Computed values

Formula & Functional & d(Os)_min at the bottom of the step [Å] & Bader atomic charge at the step foot [e] & Absolute Hirshfeld spin magnetic moment at the base of the step [μB] \\
\hline
single adatom of Ni at a step of type A (square microfacet) on Os(0001) & r²SCAN+rVV10 & 2.44 & 0.09 & 0.01 \\